At the r2SCAN meta-GGA level, the (0 0 1) surface plane of Y15GdO24 [C2] (YO3 termination above GdY, from the bulk band edges) shows an ionization potential of 5.0 eV.